Computed values

Compound & System & Theory & Remark & Harmonic frequency [cm^-1] & ν̃_harm with H replaced by ²H [cm^-1] \\
\hline
α-cristobalite SiO2(101) with 4.9 single silanols per nm² & band of the umbrella of CH3 bonded to two Al (one mode per cell) at the reacting site after the step O-SiMe3* + Al2Me6 → O-Al2Me5* + SiMe4 (earlier: SiMe3(NMe2) binds at O-H and loses NMe2 as HNMe2), 1.6 nm² cell & r2SCAN+rVV10 & such values missed their lab check in r2SCAN+rVV10; the product may have lower forms & 933 & 733 \\